| Crystal | Space group | System | Theory | Density of states within about 0.2 eV of the Fermi energy [states/eV per atom] |
|---|---|---|---|---|
| Hf4MoGe3 | I4/mcm | (101) surface, 11.7 Å film | DFT-HSE06 | 0.410 |
| (110) intermetallic NbPd2 surface | I4/mmm | film 11.8 angstroms in thickness | optB88-vdW | 0.782 |
| (100) intermetallic MgAgCu2 surface | I-4m2 | film 9.6 angstroms in thickness | DFT-r2SCAN | 0.382 |
| Mg2NbPd3 | P4/mmm | (110) surface, 6.2 Å film | DFT-HSE06 | 0.412 |
| intermetallic BaCuBi | I41md | - | DFT-r2SCAN | 0.085 |
| Ag3SeF2 | Immm | - | TM | 0.269 |
| SbP | P-1 | two-dimensional structure, 2-layer stack | DFT-r2SCAN | 0.130 |
| nickel zinc nitride Ni6Zn2N | - | (111) thin film, approximately 12 Å thick, indexed in the unit cell of the ordered structure | DFT-r2SCAN | 0.445 |